Computed values

Formula, Space group, System, Functional, Result
CuY₃O₆, P1̄, temperature: 300, "PET-OMAD, anharmonic (SCPH), on a structure that the potential relaxed and DFT didn't", "lowest static phonon frequency in the supercell at room temperature (SCPH, machine-learned potential) 41 cm-1; lowest static phonon frequency among unit-cell-doubling modes at room temperature from SCPH using a machine-learning interatomic potential 41 cm-1; static-limit frequency of the softest q = 0 optical phonon (if polar) at room temperature from SCPH with a machine-learned force field 103 cm-1; anharmonicity measure σ including zero-point motion at room temperature from SCPH with a machine-learned potential 0.23; F_vib(300 K, SCPH, MLIP) 32.7 meV per atom; SCPH stabilisation temperature with a machine-learned force field 0.0 K"
Ag₂SiSe₃, Cmc2₁, temperature: 300, "PET-OMAD, anharmonic (SCPH), on a structure that the potential relaxed and DFT didn't", "lowest static phonon frequency in the supercell at room temperature (SCPH, machine-learned potential) 6 cm-1; lowest static phonon frequency among unit-cell-doubling modes at room temperature from SCPH using a machine-learning interatomic potential 6 cm-1; anharmonicity measure σ including zero-point motion at room temperature from SCPH with a machine-learned potential 0.34; F_vib(300 K, SCPH, MLIP) -45.7 meV per atom; MLIP-based SCPH anharmonicity σ at room temperature excluding zero-point fluctuations 0.35"